Computed values

gaseous ZnCl(StBu), name: (tert-butanethiolato)chlorozinc
functional: binary-encounter-Bethe (BEB) theory on G0W0 levels//ωB97X-D3(BJ)
remark: not checked against measurements
total cross section for ionization by electron impact at 70 eV: 21.4 Å²
total cross section for ionization by electron impact at 100 eV: 20.7 Å²
total cross section for ionization by electron impact at 200 eV: 16.6 Å²
total cross section for ionization by electron impact at 500 eV: 9.96 Å²
total cross section for ionization by electron impact at 1000 eV: 6.14 Å²

gaseous BH2I, name: iodoborane
functional: binary-encounter-Bethe (BEB) theory on G0W0 levels//ωB97X-D3(BJ)
remark: not checked against measurements
total cross section for ionization by electron impact at 70 eV: 8.12 Å²
total cross section for ionization by electron impact at 100 eV: 7.46 Å²
total cross section for ionization by electron impact at 200 eV: 5.45 Å²
total cross section for ionization by electron impact at 500 eV: 3.01 Å²
total cross section for ionization by electron impact at 1000 eV: 1.78 Å²